{"compound": "TlInSe₂(100) on an AlAs(111)A substrate", "method": "r2SCAN+rVV10", "work of separation [J/m2]": 0.681, "closest atomic contact across the interface [Å]": 2.44, "interface dipole [eV]": -0.129}
{"compound": "PbTe(100) deposited on KBr(100), lattice match 2", "method": "r2SCAN+rVV10 with HSE06 band edges", "band offset VBM(PbTe) − VBM(KBr) [eV]": 2.19, "band offset CBM(PbTe) − CBM(KBr) [eV]": -2.94}